Task: estimate the optPBE-vdW result for Co₅Pd₃ (R3m, #160) (spin-paired calculation).
Answer: DOS near E_F (about ±0.2 eV) 2.566 states/eV per atom

Q: What does SOGGA give for ScGe₃ (Cmcm, #63)?
A: The DOS near E_F (about ±0.2 eV) is 0.346 states/eV per atom.

Task: estimate the r²SCAN result for Y₂NiZn (P2₁/m, #11) (uniaxial [001] strain of -0.8%).
Answer: DOS near E_F (about ±0.2 eV) 0.819 states/eV per atom, total energy per atom referenced to zero strain 0.111 meV per atom and stress along the uniaxial loading direction (positive for tension) -0.220 GPa

Task: estimate the SG4 result for C40 WAl₂ (at a pressure of 2 GPa).
Answer: DOS near E_F (about ±0.2 eV) 0.728 states/eV per atom